{"formula": "AlAg2", "sg": "Cmcm, no. 63", "xc": "DFT (r2SCAN)", "cell volume per atom [Å³ per atom]": 16.4}
{"formula": "Ni2Pt4CoMnFe4", "sg": "P4mm, no. 99", "xc": "hybrid DFT (HSE06)", "remark": "doubtful: the cell isn't fully relaxed", "magnetization M [μB/atom]": 1.93}
{"formula": "Al3Ga4N4P3", "sg": "Imm2", "case": "+3% uniaxial strain along [010]", "xc": "r²SCAN+rVV10", "distance from phosphorus to the furthest atom in its first coordination sphere [Å]": 2.299, "strain averaged over the two transverse directions [%]": -0.844}
{"formula": "Fe2CoSn", "sg": "F-43m", "xc": "PET-OMat-S (machine-learned potential)", "lowest ω_opt(Γ) (< 0 if imaginary) [cm-1]": 176.6}
{"formula": "Cu3SrSi4O12", "sg": "Im-3, no. 204", "xc": "DFT (PBEsol)", "lowest ω_opt(Γ) (< 0 if imaginary) [cm-1]": 146.2}
{"formula": "AlInCu2O4", "sg": "P2/m, no. 10", "case": "-1% isotropic strain within the (100) plane", "xc": "r²SCAN+D4", "computed lowest direct band-gap energy E_dir [eV]": 1.564}
{"formula": "Sc3YO6", "sg": "R-3, no. 148", "xc": "HSE12s", "remark": "doubtful", "hole effective mass (harmonic mean over directions) [m0]": 2.139}
{"formula": "TiSeS4", "sg": "P2/m, no. 10", "case": "-3.6% isotropic strain within the (100) plane", "xc": "PBEsol+DMFT", "maximum dynamically screened moment of a d shell in the paramagnetic state [μB]": 0.000, "maximum instantaneous local moment of a d shell [μB]": 1.458}